## reaction Co(acac)2(g) + 5/3 (CH3)2NNH2(g) → Co(s) + 5/3 CH3NCH2(g) + 5/3 HCN(g) + 4 CO(g) + 13/3 CH4(g), acac: acetylacetonate
rev-vdW-DF2 results
remark: this method missed its lab check, putting depositions too far uphill
ΔEel for the reaction: 4.50 eV
free energy of reaction, ΔGr, at 200 °C and a partial pressure of 1 bar for each gas: -3.02 eV
free energy of reaction, ΔGr, at 300 °C and a partial pressure of 1 bar for each gas: -4.41 eV
free energy of reaction, ΔGr, at 400 °C and a partial pressure of 1 bar for each gas: -5.78 eV

## polar o-HfO2 co-doped on the cation sublattice with Sc (6.25%) and P (6.25%), fully relaxed, one Hf28Sc2P2O64 SQS, uniform shift-across (SA) switching path through Pbcm, O passing through the cation planes
PBEsol results
remark: not checked against measurements
activation barrier for ferroelectric switching: 168.9 meV per formula unit
end-point energy difference of the switching path (final minus initial) at fixed dopant arrangement: -2.9 meV per formula unit
half the switched polarization along c: 80.9 μC/cm2

## cubic InP (F-43m), P–Si complex (P(In)–Si(In)), most stable geometry for each charge state
DD-r²SCAN results
minimum eigenvalue of the elastic dipole tensor P(q = +2), electron chemical potential at the VBM (positive for a defect that expands the host): -14.3 eV
middle of the three eigenvalues of the elastic dipole P, charge state q = +2, Fermi level pinned at the VBM, P > 0 for expansion: -13.6 eV
largest eigenvalue of the defect force-dipole tensor at charge +2, with the Fermi level at the valence band edge (positive when the defect expands the lattice): -3.7 eV

## amorphous In-Ga-Zn oxide (In:Ga:Zn = 1:2:1), Ga atom (bonded to 5 O; 2.63 Å from the defect) at interstitial H (charge -1; as H on metal; nearest metals Zn at 1.6 Å, Ga at 1.8 Å, Ga at 2.6 Å, Ga at 3.2 Å and In at 3.2 Å)
LAK on r²SCAN geometries results
remark: such values missed their lab check; a learned potential made the glass; usually not the lowest form at this charge; includes a lasting rearrangement of the glass
⁷¹Ga quadrupolar coupling constant C_Q: -17.4 MHz